HSE06 on r²SCAN geometries run on Si (elemental silicon) (Fd-3m, cubic), interstitial Si at the 30° Shockley partial, Burgers vector 1/6⟨112⟩, line along ⟨110⟩, glide plane (111), core structure: glide set, with its core atoms paired along the line, one defect per 15.4 Å of line (remark: the same calculation in r2SCAN missed its lab check) finished: E_b to the dislocation (E_b > 0 attractive), E_F at midgap, q_core = 0, q_bulk = +2 = 1.49 eV, E_b to the dislocation (q = +1, E_b > 0 attractive) = 1.32 eV, E_b to the dislocation (q = 0, E_b > 0 attractive) = 1.79 eV